crystal	system	theory	remark	result
(CH3)2NNH2* → N(CH3)2* + NH2* over Ir(111) precovered with acetylacetonate at 3.1 nm⁻²	1.61 nm² cell, acac: acetylacetonate	r2SCAN+rVV10//rev-vdW-DF2	the same calculation in rev-vdW-DF2 missed its lab check on clean surfaces' barriers; the layer has a lower arrangement that the search missed; the layer rearranges into a higher form than its reference, and a lower one may exist; the search may have missed a lower arrangement of the layer; any barrier to entering the layer is left out	transition-state level on the energy profile, with the gas-phase reactant as zero -0.52 eV
surface reaction Si2H6(ads) → SiH3SiH2(ads) + H(ads) on Ni/Si-terminated NiSi(111) initially covered with PF3 at 2.6 per nm²	1.16 nm² of surface per periodic cell	optB88-vdW//rev-vdW-DF2	the same calculation in rev-vdW-DF2 missed its lab check on clean surfaces' barriers; the layer rearranges into a higher form than its reference, and a lower one may exist; any barrier to entering the layer is left out	transition-state level on the energy profile, with the gas-phase reactant as zero 0.08 eV
reaction Ru(PhEt)(chd)* → Ru(cyclo[C(CH2CH2)CHCHCHCHCH])(chd)* + H* on Ru(10-15) precovered with 5.9 CO per nm²	1.69 nm² cell, PhEt: ethylbenzene, chd: 1,3-cyclohexadiene	RPBE//rev-vdW-DF2	-	transition-state level on the energy profile, with the gas-phase reactant as zero 1.63 eV; transition-state energy relative to that on the clean surface, both referenced to the gas phase 3.42 eV
the reaction N2H4* → 2 NH2* on Mo(110) precovered with 1.1 C6H6 per nm²	1.75 nm² cell	RPBE//rev-vdW-DF2	any barrier to entering the layer is left out	transition-state level on the energy profile, with the gas-phase reactant as zero -0.27 eV
splitting of an acac ligand from adsorbed Rh(acac)3, giving adsorbed Rh(acac)2 and co-adsorbed acac, on the rhodium (111) surface precovered with 1.3 acac per square nanometre	1.57 nm² cell, acac: acetylacetonate	r2SCAN+rVV10//rev-vdW-DF2	the same calculation in rev-vdW-DF2 missed its lab check on clean surfaces' barriers; the energy of spin polarization is rev-vdW-DF2's; any barrier to entering the layer is left out; DFT didn't follow the whole path; the slab's lower magnetic state isn't used; further bonds break past the saddle	transition-state level on the energy profile, with the gas-phase reactant as zero -0.44 eV
IrCl3* ⟶ IrCl2* + Cl* on a 8.3 nm⁻² I-precovered, Si-terminated IrSi(011) surface (b < a < c)	1.57 nm² of surface per periodic cell	rev-vdW-DF2	this method missed its lab check on clean surfaces' barriers; the layer rearranges into a higher form than its reference, and a lower one may exist; any barrier to entering the layer is left out; only an estimate, as no saddle converged	transition-state level on the energy profile, with the gas-phase reactant as zero -2.43 eV
reaction Ni(tmeda)Cl2* → Ni(CH3N(CH3)CH2CHN(CH3)CH3)Cl2* + H* on Al/Ni-terminated NiAl(110) precovered with 5.5 C2H5 per nm²	1.64 nm² cell, tmeda: tetramethylethylenediamine	RPBE//rev-vdW-DF2	the layer has a lower arrangement that the search missed; the layer rearranges into a higher form than its reference, and a lower one may exist; the search may have missed a lower arrangement of the layer; the barrier may be too low, as DFT didn't follow the whole path; only an estimate, as no saddle converged; may be bound too weakly, as this method favours another spin	transition-state level on the energy profile, with the gas-phase reactant as zero 4.10 eV; transition-state energy relative to that on the clean surface, both referenced to the gas phase 1.55 eV
Si3H8(ads) → SiH3SiHSiH3(ads) + H(ads) on Mo3Si(110) (Si termination, Br precoverage 7.4 nm⁻²)	1.35 nm² of surface per periodic cell	rev-vdW-DF2	this method missed its lab check on clean surfaces' barriers; the saddle has no imaginary mode on a rigid slab	transition-state level on the energy profile, with the gas-phase reactant as zero 0.58 eV
the reaction Si2H6* → SiH3SiH2* + H* on Si-terminated TaSi2(10-12) precovered with 7.9 Br per nm²	1.53 nm² cell	r2SCAN+rVV10//rev-vdW-DF2	the same calculation in rev-vdW-DF2 missed its lab check on clean surfaces' barriers; the layer has a lower arrangement that the search missed; the saddle has no imaginary mode on a rigid slab; the surface itself rearranges; the layer rearranges into a higher form than its reference, and a lower one may exist; may include a further rebuilding of the surface; DFT didn't follow the whole path	transition-state level on the energy profile, with the gas-phase reactant as zero 0.70 eV
reaction Mo((CH3)3CN)2(N(CH3)2)2* → Mo(CH3C(CH2)(CH3)N)((CH3)3CN)(N(CH3)2)2* + H* on Si-terminated tetragonal MoSi2(112) precovered with 3.6 I per nm²	1.65 nm² of surface per periodic cell	RPBE//rev-vdW-DF2	the barrier may be too high, as the path starts above the reactants' lowest state; any barrier to entering the layer is left out	transition-state level on the energy profile, with the gas-phase reactant as zero 3.98 eV